harmonic transition-state theory on optB88-vdW//rev-vdW-DF2 predicts that HCHO* decomposition to HCO* + H* over Ir(111) in the presence of coadsorbed ethylcyclopentadienyl (EtCp) at 1.9 nm⁻² (supercell area of 1.61 nm²) (remark: the same calculation in rev-vdW-DF2 missed its lab check on clean surfaces' barriers; any barrier to entering the layer is left out; the saddle is mainly another motion than the bond's breaking) has a log10(sr) at 300 °C, with sr the reactive sticking coefficient without blocking by the layer of 0.0. RPBE on rescaled r2SCAN geometries gives N at a vacancy trap on the Ti sublattice of hexagonal Ti₅Si₃ in P6₃/mcm (lowest-energy Ti site, N coordinated by 5 Ti) (remark: not checked against measurements; includes the vacancy's move to another kind of site; a site further from the vacancy may bind it more) a vacancy trapping energy of interstitial nitrogen neglecting zero-point energy (positive when trapping is favorable) of -1.00 eV and a vacancy trap binding energy for the nitrogen interstitial (attraction positive, r2SCAN ZPVE included) of -1.00 eV. r2SCAN with semicore states gives an O atom (bonded to 1 In and 3 Zn at 1.94 to 2.19 Å) in amorphous indium-zinc oxide (1:2 In:Zn) (quenched sample no. 6, free of defects) (remark: such values missed their lab check; a learned potential made the glass) a C_Q(¹⁷O) of 2.64 MHz. ωB97M-V/SMD//B3LYP-D4 predicts that the rupture of the Si–H bond in SiF₃-H by hydrolysis in aqueous medium with NH₃ as promoter (with 3 extra explicit water molecules and 1 M etchant, via an associative route) (remark: this method missed its lab check; no saddle was found, so a constrained structure stands in for it; in ωB97M-V/SMD it lies below a neighboring minimum, so is no barrier from that side) has a relative Gibbs free energy of TS1 (Si-O bond forming and 2 H transfers, 25 °C, separated reactants set to zero) of 31.9 kJ mol⁻¹. LAK on r2SCAN geometries gives a Ga atom (neighbours O at 1.86, 1.90, 1.91 and 1.97 Å; nearest metal Ga at 2.79 Å; 1.82 Å from the defect) at an O vacancy with one H 3.0 Å away (charge 0; as H on metal; the missing O was bonded to 3 Ga; the metals nearest to the vacant site are Ga at 1.6 Å, Ga at 1.8 Å, Ga at 2.2 Å, Ga at 3.5 Å and Ga at 3.5 Å) in amorphous indium-gallium oxide (1:5 In:Ga) (remark: not checked against measurements; a learned potential made the glass; the isotropic part lacks core polarization; this form is never the stable one in HSE06) an isotropic hyperfine coupling a_iso of gallium-69 of 357 MHz, a smallest-magnitude principal value of the ⁶⁹Ga hyperfine tensor of 331 MHz, a principal value of A(⁶⁹Ga) with the second-largest magnitude of 334 MHz and a ⁶⁹Ga hyperfine principal value (largest in magnitude) of 405 MHz. rev-vdW-DF2 on r2SCAN+rVV10 geometries predicts that the reaction B-O + HBr → B-Br + H-O of one molecule with one B-O bond in Si₂₈B₆P₄O₇₅ glass (a borophosphosilicate with Si, B and P in the atomic proportions 14:3:2) (mean value for 3 representative bonds) (remark: barely checked against measurements; the glass is a bond-switching model; probably about 0.2 eV too low, to judge by coupled cluster on molecules; at some sites the attacked bond doesn't fully break; at some sites a higher saddle may lie on the way) has a TS energy (relative to the isolated molecule and bare glass) of 1.49 eV and an E_act with respect to the molecule's most favorable state next to the bond of 1.38 eV. DFT-HSE06 predicts that the polar Pca2₁ phase of Hf₀.₂₅Zr₀.₇₅O₂ with 3.12 cat.% Si (zero pressure, one Zr₂₄Hf₇SiO₆₄ SQS) (remark: not checked against measurements) has a calculated energy band gap (counting any defect levels) of 5.62 eV. PBE0-D3(BJ)//ωB97X-D3(BJ) predicts that the gas-phase reaction RuHF₄ + H₂ → RuH₂F₃ + HF (remark: the same calculation in ωB97M-V missed its lab check on activation energies; a lower saddle may exist; one step's saddle wasn't found in DFT) has a transition-state enthalpy at 298 K relative to the separated reactants, quartet path, step 1 of 2 of 144.8 kJ mol⁻¹.